Formula  Functional  Theoretical density [g/cc]  Atomization energy per atom [eV/atom]  Electronic DOS g(EF) [per eV per atom]
hcp TcH  r²SCAN  10.31  4.37  0.33